Computed values

At the r²SCAN level, Ti3Mo3C4Si2 (#156) shows a DOS within ~0.4 eV of E_F of 0.469 states/eV per atom.
According to GGA-PBEsol, Hf3Ti5N8 (Pmmm) has a DOS within ~0.4 eV of E_F of 0.419 states/eV per atom.
According to GGA-PBEsol, TaSi2C3 (#156) has a DOS within ~0.4 eV of E_F of 0.262 states/eV per atom.
At the rev-vdW-DF2 level, Ta2Si4C3Ge3 (#156) shows a DOS within ~0.4 eV of E_F of 0.375 states/eV per atom.
At the r²SCAN level, ZrNbN2 (#51) shows a DOS within ~0.4 eV of E_F of 0.395 states/eV per atom.
At the r²SCAN level, YTaAg2Cu8 (#160) shows a DOS within ~0.4 eV of E_F of 0.412 states/eV per atom.
At the GGA-PBE level, MoCrO4 (#35) (uniaxial strain ε = +2% along [100]) shows a DOS within ~0.4 eV of E_F of 0.277 states/eV per atom, a maximum site-projected spin moment of 2.517 μB, a total energy per atom referenced to zero strain of 5.770 meV atom⁻¹ and a uniaxial normal stress (compression negative) of 9.049 GPa.
At the GGA-PBEsol level, SrHfCu8Ge2 (#65) ((010) biaxial strain, ε = -2.4%) shows a DOS within ~0.4 eV of E_F of 0.416 states/eV per atom and a direction-averaged in-plane stress σ_ip (positive for tension) of -6.212 GPa.
At the GGA-PBEsol level, Fe2GeSi (#187) ((0001) biaxial strain, ε = +1%) shows a DOS within ~0.4 eV of E_F of 0.819 states/eV per atom, a spin polarization near E_F of -58.56 %, a maximum site-projected spin moment of 1.161 μB, a total energy per atom referenced to zero strain of 3.501 meV atom⁻¹ and a direction-averaged in-plane stress σ_ip (positive for tension) of 4.066 GPa.
At the LDA level, SnGeGaSb3Te8 (#6) (uniaxial strain ε = +1.2% along [010]) shows a DOS within ~0.4 eV of E_F of 0.402 states/eV per atom and a uniaxial normal stress (compression negative) of 0.571 GPa.
At the AM05 level, W3Mo5N8 (#164) shows a DOS within ~0.4 eV of E_F of 0.390 states/eV per atom.
At the GGA-PBEsol level, MoFeNi2 (#47) ((001) plane strained biaxially by +3%, remaining dimensions unchanged) shows a DOS within ~0.4 eV of E_F of 1.020 states/eV per atom, a maximum site-projected spin moment of 2.381 μB and a direction-averaged in-plane stress σ_ip (positive for tension) of 14.52 GPa.
According to LDA, LiScN2I2 (P21/c) has a DOS within ~0.4 eV of E_F of 0.340 states/eV per atom.
At the GGA-PBEsol level, HfNb2N3 (#123) (under 6 GPa pressure) shows a DOS within ~0.4 eV of E_F of 0.425 states/eV per atom.
According to LDA, Au2ZnSnSe4 (#40) has a DOS within ~0.4 eV of E_F of 0.384 states/eV per atom.
According to r²SCAN, Fe8PtNi3 (#164) has a DOS within ~0.4 eV of E_F of 0.850 states/eV per atom, a spin polarization near E_F of -67.77 % and a maximum site-projected spin moment of 3.024 μB.
At the PBE+D3(BJ) level, Hf3TiSe8 (#12) (under +1.5% shear between [100] and [010]) shows a DOS within ~0.4 eV of E_F of 0.183 states/eV per atom, a total energy per atom referenced to zero strain of 0.223 meV atom⁻¹ and a shear stress of 0.232 GPa.
According to LDA, FeTeS (#14) (remark: doubtful) has a DOS within ~0.4 eV of E_F of 0.553 states/eV per atom.
At the GGA-PBEsol level, Au2CuSn3 (#164) (+1.5% axial strain along [0001] at fixed cross-section) shows a DOS within ~0.4 eV of E_F of 0.350 states/eV per atom, a total energy per atom referenced to zero strain of 2.440 meV atom⁻¹ and a uniaxial normal stress (compression negative) of 2.492 GPa.
According to GGA-PBEsol, ReAl6 (#63) has a DOS within ~0.4 eV of E_F of 0.247 states/eV per atom.
At the GGA-PBE level, YVAl6 (#42) shows a DOS within ~0.4 eV of E_F of 0.464 states/eV per atom.
According to SCAN, IrCu3Al8 (#21) ((001) plane strained biaxially by +3%, remaining dimensions unchanged) has a DOS within ~0.4 eV of E_F of 0.393 states/eV per atom.
At the GGA-PBEsol level, LiTiWO5 (#38) (uniaxial strain ε = +0.75% along [001]) (remark: doubtful) shows a DOS within ~0.4 eV of E_F of 0.297 states/eV per atom.
According to GGA-PBEsol, TaVN2 (#174) (uniaxial strain ε = -0.75% along [1-100]) (remark: doubtful) has a DOS within ~0.4 eV of E_F of 0.310 states/eV per atom.
According to PBE+D3(BJ), Cs2Rb2NCl (#6) has a DOS within ~0.4 eV of E_F of 0.248 states/eV per atom.
According to GGA-PBEsol, Sr3TiMoO7 (#107) has a DOS within ~0.4 eV of E_F of 0.217 states/eV per atom.
At the GGA-PBE level, ZrNb4VN6 (#156) (under 12 GPa pressure) shows a DOS within ~0.4 eV of E_F of 0.507 states/eV per atom.
At the GGA-PBEsol level, CoPtSi4 (R-3m) shows a DOS within ~0.4 eV of E_F of 0.225 states/eV per atom.
According to GGA-PBEsol, Pt3Ni3GeSi5 (Pm) (+2.4% shear strain between [010] and [001]) (remark: doubtful) has a DOS within ~0.4 eV of E_F of 0.268 states/eV per atom.
At the rev-vdW-DF2 level, Hf2WMo3N6 (P3m1) (at 6 GPa) shows a DOS within ~0.4 eV of E_F of 0.353 states/eV per atom.
According to GGA-PBEsol, Al4HfZrC5 (R3m) (-2% biaxial strain in the (0001) plane) has a DOS within ~0.4 eV of E_F of 0.155 states/eV per atom, a total energy per atom referenced to zero strain of 14.74 meV atom⁻¹ and a direction-averaged in-plane stress σ_ip (positive for tension) of -10.33 GPa.
At the PBE+D3(BJ) level, TaNbW2S8 (P1) (remark: doubtful: it relaxed to a cell whose proportions differ from the given one's by over 8%) shows a DOS within ~0.4 eV of E_F of 0.414 states/eV per atom.